Compound  Case  Method  Remark  Energy of reaction per attached molecule starting from the unfunctionalised substrate and the gas (negative if downhill) [eV]
adsorbate-free Cu(111) surface  ordered monolayer of the phosphonic acid C10H6F17O3P (R-PO(OH)2 → RPO3H* + ½ H2, R = 1H,1H,2H,2H-perfluorodecyl), 2.6 molecules per nm², 1 per cell  optB88-vdW on rev-vdW-DF2 geometries  not checked against measurements  -1.97